First-principles data

[DFT-r2SCAN] Mo2Ru5GaB2 [P4/mbm]: reflectance at a wavelength of 450 nm = 56 %, reflectance at a wavelength of 550 nm = 55 %, reflectance at a wavelength of 633 nm = 59 %, reflectance at a wavelength of 650 nm = 59 %
[DFT-r2SCAN] alpha-cristobalite SiO2 [P41212]: energy above hull (E_hull) = 7 meV/atom, cohesive energy per atom = 6.46 eV per atom, D_calc = 2.32 g/cc [lab value: cohesive energy 6.377 eV per atom (α-cristobalite, 0 K), density 2.3 g/cm³ (cristobalite, tetragonal)]
[DFT-r2SCAN] triclinic K₂Cl₃F₆ [P-1, triclinic]: volume per atom = 19.4 Å^3/atom
[r2SCAN+rVV10] orthorhombic Rb₂AgBrCl₃ [Amm2, orthorhombic]: net magnetic moment μ = 0.00 μ_B/atom
[DFT-r2SCAN] tetragonal Ca₂Zn₅Si₃ [P4mm, tetragonal]: volume-normalised absorption cross-section of a small spherical particle in water over 400–700 nm = 9.9 μm²/μm³, volume-normalised absorption cross-section of a small spherical particle in water over 700–1350 nm = 7.2 μm²/μm³
[r2SCAN+rVV10] tetragonal BaAu₂Te₂ [I4₁/amd, tetragonal]: energy above hull (E_hull) = 101 meV/atom, cohesive energy per atom = 3.75 eV per atom, D_calc = 7.58 g/cc, formation enthalpy with spin-orbit coupling = -0.748 eV per atom
[r2SCAN+rVV10] monoclinic PbRuCl₆ [C2/m, monoclinic]: energy above hull (E_hull) = 71 meV/atom, cohesive energy per atom = 3.18 eV per atom, D_calc = 3.99 g/cc, formation enthalpy with spin-orbit coupling = -0.934 eV per atom
[DFT-r2SCAN] tetragonal Y₃HfIr₄ [P4/mmm, tetragonal]: enthalpy of formation = -0.91 eV per atom
[DFT-r2SCAN] hexagonal CaYNi₈C₂ [P6/mmm, hexagonal]: unscreened Drude plasma energy = 3.10 eV, minimum unscreened ħω_p over polarizations = 2.58 eV, energy of the lowest-lying plasmon = 8.68 eV, −Re(ε)/Im(ε) at a wavelength of 633 nm = 0.09, solar absorptance αs (opaque) = 41 %, T_vis of a 10 nm film = 23 %
[r2SCAN+rVV10] monoclinic RbTaOBr₂Cl₂ [C2, monoclinic]: valence band DOS mass = 2.1 m_e, hole effective density of states (Nv) at 300 K = 7.8e+19 per cm³, energy offset between the first and second valence bands = 0.16 eV
[DFT-HSE06] orthorhombic FrPdH [Cmcm, orthorhombic]: calculated bandgap energy = 1.87 eV
[r2SCAN+rVV10 shifted to the HSE06 gap] rhombohedral K₈H₃Cl₄F [R-3m, rhombohedral]: photon energy at which the direct absorption coefficient reaches 1 μm⁻¹ = 5.42 eV, calculated absorption threshold measured from the band-gap energy = 0.19 eV, photon energy at which the direct absorption coefficient reaches 10 μm⁻¹ = 5.61 eV, direct-transition absorption coefficient α(589 nm) = 0.00 per μm, ideal solar cell efficiency for a 0.5 μm thick absorber with direct absorption only = 0.0 %
[r2SCAN+rVV10] monoclinic Na₂CeYTe₄ [P2/m, monoclinic]: electron effective mass along a = 1.5 m_e, electron m* (∥ b) = 1.7 m_e, electron effective mass perpendicular to the ab plane = 1.9 m_e
[DFT-r2SCAN] tetragonal ordered Zr₀.₅Ti₀.₅In [P4/mmm, tetragonal]: unscreened Drude plasma energy = 3.24 eV, energy of the lowest-lying plasmon = 13.84 eV, solar absorptance αs (opaque) = 47 %, T_vis of a 10 nm film = 28 %, mean imaginary dielectric constant ε₂ due to interband transitions at wavelengths of 800 to 2500 nm = 32
[DFT-r2SCAN] ZrAs2 [P4/nmm]: unscreened Drude plasma energy = 5.26 eV, minimum unscreened ħω_p over polarizations = 2.46 eV, energy of the lowest-lying plasmon = 18.69 eV, solar absorptance αs (opaque) = 45 %, T_vis of a 10 nm film = 20 %, spectral extent of optical hyperbolicity = 0.25 eV
[DFT-r2SCAN] trigonal CaYRh₂As₂ [P-3m1, trigonal]: volume-normalised absorption cross-section of a small spherical particle in water over 400–700 nm = 29 μm²/μm³, volume-normalised absorption cross-section of a small spherical particle in water over 700–1350 nm = 4.4 μm²/μm³
[DFT-r2SCAN] SbP3O9 [Cc]: energy offset between the first and second valence bands = 0.00 eV
[r2SCAN+U] orthorhombic CuTa₂O₆ [Immm, orthorhombic]: avg. Bader vol. (Cu) = 9.5 Å^3, avg. Bader vol. (Ta) = 9.0 Å^3, avg. Bader vol. (O) = 13.1 Å^3
[r2SCAN shifted to the HSE06 gap] tetragonal Zr₂Pt₂InSb [I-42d, tetragonal]: long-wavelength refractive index = 3.98, high-frequency relative permittivity = 15.9, index of refraction at 589 nm = 5.38, Δn(λ → ∞) = 0.009, birefringence at 589 nm = 0.235, photon energy at which the direct absorption coefficient reaches 1 μm⁻¹ = 1.48 eV
[DFT-r2SCAN] Ti4NbFe5 [P4/mmm]: Ti 3d PDOS at EF (states/eV/Ti atom) = 0.24, Nb 4d PDOS at EF (states/eV/Nb atom) = 0.66, Fe 3d PDOS at EF (states/eV/Fe atom) = 0.32
[r2SCAN+rVV10] monoclinic La₄Sb₃N₂ [C2/m, monoclinic]: avg. Bader vol. (La) = 24.6 Å^3, avg. Bader vol. (Sb) = 44.6 Å^3, avg. Bader vol. (N) = 16.5 Å^3
[DFT-r2SCAN] monoclinic In₇Ga₂Bi₂ [C2/m, monoclinic] (remark: elastically unstable): C46 = -3.5 GPa
[DFT-r2SCAN] tetragonal Th₂RuIr₃Si₄ [P-4m2, tetragonal]: nearest-neighbour Ir–Si distance = 2.43 angstrom, nearest-neighbour Ru–Si distance = 2.43 angstrom, nearest-neighbour Th–Si distance = 3.19 angstrom
[DFT-HSE06] LiAcHf2N4 [Cmcm]: calculated minimum direct energy gap = 1.22 eV, calculated E_gap with SO coupling = 0.89 eV, calculated spin-orbit-corrected direct band-gap energy = 1.22 eV